Computed values

We ran PBEsol ΔSCF on r²SCAN+rVV10 geometries on a surface Co atom (bonded to 9 Co, and to Al of the adsorbate; level with the adsorbate-free surface's top heavy atom; one of 3 alike) beside the adsorbed product of the step AlMe3 → AlMe2* + Me* on clean (0001) surface of cobalt (adsorption density 1.19 nm⁻²) (remark: its lab check passed, but had no case like this; the product may have lower forms; about the mean of a spin-split line) and found that its core-level Co 2p3/2 binding-energy shift (relative to the substrate's own line) is -0.15 eV.